First-principles data

crystal; symmetry; system; method; result
BaTeCl6; C2, no. 5; -; DFT-PBEsol; hole mass (harmonic mean over directions) 0.567 m_e
GaBN2; P-6m2, no. 187; at 3 GPa; GW (G0W0@r²SCAN); calculated band gap 2.44 eV